Simulation summary

Formula  Space group  Theory  DOS within ~0.2 eV of EF [states/eV per atom]  Average Fermi velocity [10⁵ m/s]  Spin polarisation near the Fermi level [%]  Maximum local spin moment [Bohr magnetons]
FeRhNi2  P4/mmm  WC  0.819  3.223  -11.38  2.920
Rh₂CoPb  I4/mmm  PBEsol  1.104  2.525  -54.75  1.756